compound & symmetry & method & remark & formation enthalpy [eV/atom] \\
\hline
ZnPb3Te4 & R-3m & MACE-MPA-0 (machine-learned potential) & - & -0.35 \\
SrCa2F6 & I4/mmm & PBE & - & -3.91 \\
PdCoNi6 & P4/mmm & PBE & doubtful: it includes the strain energy of another functional's geometry & 0.03 \\
BAlAsSb & R3m & LDA & doubtful: it includes the strain energy of another functional's geometry & 0.06 \\